Computed values

formula, space group, functional, transverse speed of sound in a polycrystal [km/s], elastic Debye temperature [K]
ordered Mg0.25Cd0.5Zn0.25Te0.25Se0.75, P1, MACE-MPA-0 (machine-learned potential), 1.835, 198.9
ordered Ta1.5Nb0.5WC3, P-62m, PET-OMat-S (machine-learned potential), 3.568, 527.5
ordered BeZn3S3Te0.5Se0.5, Pm, SevenNet-l3i5 (machine-learned potential), 2.562, 312.8
LaThRu6B4, P6/mmm, PBEsol, 3.137, 441.2
ordered Si0.125Ge0.875, P-43m, GFN1-xTB (tight binding), 2.736, 314.6
ordered In0.5Al0.25Ga0.25P0.75As0.25, Cm, PBE+D3(BJ)-ATM, 2.910, 337.2
VTaMoNbO8, Cmm2, CHGNet 0.3.0 (machine-learned potential), 2.688, 392.5
ordered Cu2MnSi0.5Ge0.5S4, Pm, MACE-MPA-0 (machine-learned potential), 2.531, 316.7
Cd8TeSe7, P3m1, bond-order (force field), 1.760, 193.1
ordered Cd0.25Mg0.25Zn0.5O, Amm2, MACE-MPA-0 (machine-learned potential), 2.340, 325.4
InGaAl2Se6, P1, PBEsol, 2.000, 224.2
V4ON3, Pm-3m, PET-MAD-S 1.6 (machine-learned potential), 3.348, 546.9
La2AlGaO6, C2/m, r2SCAN+D3(BJ), 2.939, 440.0
Mn4CoIr3Si4, Pm, PET-OMat-S (machine-learned potential), 2.772, 386.6
ordered Ta0.25Nb0.75P, C2, PBE, 3.921, 514.6
Al2Ga3BN6, P3m1, PET-OMat-S (machine-learned potential), 5.150, 781.5
ordered TiGe0.5Si0.5O4, C2, PBEsol, 2.750, 329.1
CdHg5S6, P31m, PET-OMat-S+D3(BJ) (machine-learned potential), 1.478, 167.9
La2ScAlO6, Cm, SevenNet-l3i5 (machine-learned potential), 3.095, 413.9
AlB5O, C2/m, MACE-MPA-0 (machine-learned potential), 5.560, 904.0
Sn3PtSe7S, Cm, PET-OMat-S (machine-learned potential), 1.833, 202.4
Cd4S2TeSe, Pm, PET-OMAD-S (machine-learned potential), 1.716, 190.2
Mg3ZnSe4, P-43m, PET-OMAD-S (machine-learned potential), 2.040, 233.2
LaYTaNbO8, C2, MACE-MPA-0 (machine-learned potential), 2.917, 408.5